Calculated properties

With PBEsol, we obtain for the (110) surface of Nb5Cr4Fe (P4/mmm) (8.6 Å film) a DOS near E_F (about ±0.2 eV) of 1.110 states/eV per atom, a spin polarization around the Fermi energy of -0.57 % and a highest spin magnetic moment among all atomic sites of 1.044 μ_B. With HSE06+D3(BJ), we obtain for the point defect Zr_Hf in Hf2PSe2 (R-3m) (site fraction 1/14) a DOS near E_F (about ±0.4 eV) of 0.236 states/eV per atom. With HSE06, we obtain for the barium nickel oxide BaNiO2 (Cmcm) a calculated largest gap near E_F of 2.771 eV and a calculated E_LUMO − E_HOMO of 2.771 eV. Calculations on the point defect Re_Ag in AgNCO (P2_1/m) (site fraction 1/8) with PBEsol (remark: doubtful: it includes the strain energy of another functional's geometry) yield a substitution energy E_sub of 3.99 eV.